{"formula": "0.25 ML O(hcp)/Ru(0001)-(2×2)", "case": "surface Ru atom (bonded to O and 9 Ru, and to B of the adsorbate; 1.1 Å below the adsorbate-free surface's top heavy atom) beside intact adsorbed BCl3, surface coverage 0.99 nm⁻²", "xc": "PBEsol ΔSCF on r²SCAN+rVV10 geometries", "remark": "its lab check passed, but had no case like this; at best metastable, as a reacted form is lower", "Ru 3d5/2 binding energy (referenced to the Fermi level, calibrated to one measured line) [eV]": 279.91, "E_B(Ru 3d5/2) − E_B(substrate Ru 3d5/2) [eV]": -0.08}
{"formula": "the gas-phase dissociative ionization e⁻ + Mo(NtBu)H2 → MoH2⁺ (rearranged) + NtBu + 2 e⁻", "xc": "B2GP-PLYP-D3(BJ)//ωB97X-D3(BJ)", "remark": "not checked against measurements", "minimum energy thermochemically required for the reaction at 0 K [eV]": 11.76}
{"formula": "diffusion of the Al self-interstitial along the coincidence interface of Al3Sc(111) with Ti-terminated TiN(111)", "case": "1:4 lattice match, 0° rotation, strains of -3.4% and -3.4% in TiN", "xc": "r2SCAN", "remark": "this method missed its lab check; an idealized interface", "[10-1] migration barrier [eV]": 0.11, "[-12-1] migration barrier [eV]": 0.11, "migration barrier along the easiest direction, referenced to bulk [eV]": 0.03, "migration barrier in the easiest direction minus the bulk's, plus the segregation energy [eV]": -0.58}
{"formula": "Fe in place of Ti paired with a vacancy of O at the 180° domain wall on (100) in tetragonal BaTiO3", "case": "with a and b clamped to SrTiO3, charge +1, defect at (0.5, 0.5, 0.5) and (0.5, 0.5, 0) of the non-polar parent's cell, one defect per 65 Å² of wall", "xc": "r²SCAN on r²SCAN+rVV10 geometries", "remark": "not checked against measurements; the defect partly reverses its neighbours; uncorrected for its images' field, which can attract the wall", "domain-wall binding energy of the defect (positive = bound) [eV]": 0.023, "absolute value of the defect energy difference between the two domains [eV]": 0.027}